CrNiO5P (No. 15) was studied in r2SCAN+U, where its rms displacement along one axis at 0 K (Ni) equals 0.039 Å, its rms displacement along one axis at 0 K (Cr) equals 0.035 Å, its rms displacement along one axis at 0 K (P) equals 0.036 Å and its rms displacement along one axis at 0 K (O) equals 0.054 Å. Bi6RuO12 (P-1) was studied in r²SCAN, where its rms displacement along one axis at 0 K (Bi) equals 0.032 Å, its rms displacement along one axis at 0 K (Ru) equals 0.033 Å and its rms displacement along one axis at 0 K (O) equals 0.064 Å. Within r2SCAN+rVV10, indium telluride (In3Te4) (No. 166) is found to have a rms displacement along one axis at 0 K (In) of 0.046 Å and a rms displacement along one axis at 0 K (Te) of 0.043 Å. Within r²SCAN, ZnInON (Pmc21) is found to have a rms displacement along one axis at 0 K (Zn) of 0.042 Å, a rms displacement along one axis at 0 K (In) of 0.036 Å, a rms displacement along one axis at 0 K (O) of 0.055 Å and a rms displacement along one axis at 0 K (N) of 0.054 Å. yttrium carbide (Y4C7) (No. 14) was studied in r²SCAN, where its rms displacement along one axis at 0 K (Y) equals 0.037 Å and its rms displacement along one axis at 0 K (C) equals 0.059 Å. PdAu15 (P-6m2) was studied in r²SCAN, where its rms displacement along one axis at 0 K (Pd) equals 0.040 Å and its rms displacement along one axis at 0 K (Au) equals 0.035 Å. Within r2SCAN+rVV10, Rb8I4Br3Cl (R-3m) is found to have a rms displacement along one axis at 0 K (Rb) of 0.058 Å, a rms displacement along one axis at 0 K (I) of 0.053 Å, a rms displacement along one axis at 0 K (Br) of 0.059 Å and a rms displacement along one axis at 0 K (Cl) of 0.073 Å. O1-nickel dioxide (No. 164) was studied in r2SCAN+U+rVV10, where its rms displacement along one axis at 0 K (Ni) equals 0.034 Å and its rms displacement along one axis at 0 K (O) equals 0.050 Å. BFMg2O3 (No. 62) was studied in r²SCAN, where its rms displacement along one axis at 0 K (Mg) equals 0.050 Å, its rms displacement along one axis at 0 K (B) equals 0.050 Å, its rms displacement along one axis at 0 K (O) equals 0.055 Å and its rms displacement along one axis at 0 K (F) equals 0.056 Å. Within r²SCAN, PtS (P42/m) is found to have a rms displacement along one axis at 0 K (Pt) of 0.028 Å and a rms displacement along one axis at 0 K (S) of 0.041 Å. silver magnesium fluoride (AgMg2F5) (No. 63) was studied in r²SCAN, where its rms displacement along one axis at 0 K (Ag) equals 0.048 Å, its rms displacement along one axis at 0 K (Mg) equals 0.051 Å and its rms displacement along one axis at 0 K (F) equals 0.063 Å. scandium cobalt silicide (Sc3Co2Si3) (No. 63) was studied in r²SCAN, where its rms displacement along one axis at 0 K (Sc) equals 0.045 Å, its rms displacement along one axis at 0 K (Co) equals 0.041 Å and its rms displacement along one axis at 0 K (Si) equals 0.047 Å. Within r2SCAN+rVV10, strontium yttrium silver telluride (SrYAgTe3) (No. 62) is found to have a rms displacement along one axis at 0 K (Ag) of 0.049 Å, a rms displacement along one axis at 0 K (Sr) of 0.048 Å, a rms displacement along one axis at 0 K (Y) of 0.042 Å and a rms displacement along one axis at 0 K (Te) of 0.040 Å. ordered SrSe0.2S0.8 (No. 12) was studied in r2SCAN+rVV10, where its rms displacement along one axis at 0 K (Sr) equals 0.042 Å, its rms displacement along one axis at 0 K (Se) equals 0.043 Å and its rms displacement along one axis at 0 K (S) equals 0.053 Å. dysprosium cobalt boride (DyCo2B2) (No. 139) was studied in r²SCAN, where its rms displacement along one axis at 0 K (Dy) equals 0.031 Å, its rms displacement along one axis at 0 K (Co) equals 0.035 Å and its rms displacement along one axis at 0 K (B) equals 0.058 Å. Within r²SCAN, the Fe-Pd compound Fe3Pd5 (No. 65) is found to have a rms displacement along one axis at 0 K (Fe) of 0.045 Å and a rms displacement along one axis at 0 K (Pd) of 0.036 Å. AgAsO6V (No. 15) was studied in r²SCAN, where its rms displacement along one axis at 0 K (Ag) equals 0.037 Å, its rms displacement along one axis at 0 K (V) equals 0.042 Å, its rms displacement along one axis at 0 K (As) equals 0.036 Å and its rms displacement along one axis at 0 K (O) equals 0.054 Å. As4Nd2O9 (No. 2) was studied in r²SCAN, where its rms displacement along one axis at 0 K (Nd) equals 0.034 Å, its rms displacement along one axis at 0 K (As) equals 0.042 Å and its rms displacement along one axis at 0 K (O) equals 0.064 Å. Within r2SCAN+rVV10, barium yttrium silver telluride (BaYAgTe3) (No. 63) is found to have a rms displacement along one axis at 0 K (Ag) of 0.049 Å, a rms displacement along one axis at 0 K (Ba) of 0.044 Å, a rms displacement along one axis at 0 K (Y) of 0.043 Å and a rms displacement along one axis at 0 K (Te) of 0.040 Å. Within r²SCAN, ordered Ba0.8Sr0.2F2 (No. 87) is found to have a rms displacement along one axis at 0 K (Ba) of 0.037 Å, a rms displacement along one axis at 0 K (Sr) of 0.041 Å and a rms displacement along one axis at 0 K (F) of 0.066 Å. Within r2SCAN+U, MgMo2O10P2 (No. 2) is found to have a rms displacement along one axis at 0 K (Mg) of 0.051 Å, a rms displacement along one axis at 0 K (Mo) of 0.032 Å, a rms displacement along one axis at 0 K (P) of 0.038 Å and a rms displacement along one axis at 0 K (O) of 0.057 Å. Within r²SCAN, Be3Cd4O12Si3Te (No. 218) is found to have a rms displacement along one axis at 0 K (Cd) of 0.040 Å, a rms displacement along one axis at 0 K (Be) of 0.059 Å, a rms displacement along one axis at 0 K (Si) of 0.041 Å, a rms displacement along one axis at 0 K (O) of 0.057 Å and a rms displacement along one axis at 0 K (Te) of 0.039 Å. cesium tin sulfide (Cs2SnS3) (No. 12) was studied in r2SCAN+rVV10, where its rms displacement along one axis at 0 K (Cs) equals 0.053 Å, its rms displacement along one axis at 0 K (Sn) equals 0.043 Å and its rms displacement along one axis at 0 K (S) equals 0.066 Å. Within r2SCAN+rVV10, tetragonal AgTe2Tm is found to have a rms displacement along one axis at 0 K (Ag) of 0.052 Å, a rms displacement along one axis at 0 K (Tm) of 0.037 Å and a rms displacement along one axis at 0 K (Te) of 0.039 Å.